We ran DFT-HSE06 on the Be–Li complex (Be<sub>i</sub>–Li<sub>Ga</sub>) in wurtzite GaN (charge +1, spin 1/2, about Cs symmetry, nucleus: Ga with 4 N at 1.94 to 1.95 Å, 4.73 Å from the atom with the most spin, mean of 2 alike) and found that its e²qQ/h for ⁶⁹Ga is -3.39 MHz, its η<sub>Q</sub> is 0.80, its Voronoi spin population of the atom is 0.002 electrons, its site-projected net spin of p character (PAW sphere) is 0.002 electrons and its N<sub>d</sub>↑ − N<sub>d</sub>↓ in the atom's PAW sphere is 0.001 electrons.
We ran DFT-HSE06 on the In–Ca complex (In<sub>Ga</sub>–Ca<sub>Ga</sub>) in monoclinic Ga<sub>2</sub>O<sub>3</sub> (charge 0, spin 1/2, on the Ga site with 6 O at a mean 2.00 Å and the Ga site with 6 O at a mean 2.00 Å, about C1 symmetry, nucleus: Ga with 4 O at 1.81 to 1.90 Å, 1.9 Å from the atom with the most spin) and found that its e²qQ/h for ⁶⁹Ga is 36.2 MHz, its η<sub>Q</sub> is 0.19, its Voronoi spin population of the atom is -0.005 electrons, its atomic s spin population ρ<sub>s</sub> (PAW sphere) is -0.004 electrons, its site-projected net spin of p character (PAW sphere) is -0.009 electrons and its N<sub>d</sub>↑ − N<sub>d</sub>↓ in the atom's PAW sphere is 0.006 electrons.